HSE predicts that Pb6MoW3O18 (R3) has a calculated VBM–CBM gap of 3.8 eV.